Computed values

PET-OMat-S (machine-learned potential) run on Mo8N5 (space group P-4m2) (remark: without LO-TO splitting) finished: highest-frequency Γ mode without LO–TO splitting = 644 cm-1
MACE-MPA-0 (machine-learned potential) run on PdAuAgBi (space group R-3m) (remark: without LO-TO splitting) finished: highest-frequency Γ mode without LO–TO splitting = 109 cm-1
r²SCAN+rVV10 run on B2NP (space group P-6m2) (remark: without LO-TO splitting) finished: highest-frequency Γ mode without LO–TO splitting = 1361 cm-1
DFT (PBEsol) run on PNbS4 (space group I-4), +2% equibiaxial strain in (001) (remark: without LO-TO splitting) finished: highest-frequency Γ mode without LO–TO splitting = 436 cm-1
r2SCAN meta-GGA run on L10 PdHg, +4.5% equibiaxial strain in (001) (remark: without LO-TO splitting) finished: highest-frequency Γ mode without LO–TO splitting = 146 cm-1
MACE-MPA-0 (machine-learned potential) run on Cs2Ge2Cl3I3 (space group P-4m2) (remark: without LO-TO splitting) finished: highest-frequency Γ mode without LO–TO splitting = 197 cm-1
PET-OMat-S (machine-learned potential) run on Ni3Cd3Se4 (space group Pm) (remark: without LO-TO splitting) finished: highest-frequency Γ mode without LO–TO splitting = 266 cm-1
DFT (PBEsol) run on V6PN2 (space group P-31m) (remark: without LO-TO splitting) finished: highest-frequency Γ mode without LO–TO splitting = 654 cm-1